Calculated properties

Within a relaxation time of 10 fs in r²SCAN, Si5H3Cl [P3] (temperature: 300, doping: 20) is found to have a power factor S²σ at optimal electron doping at 300 K for a relaxation time of 10 fs of 37.2 μW/(cm K²) and a p-type PF_max (300 K, τ = 10 fs) of 10.7 μW/(cm K²).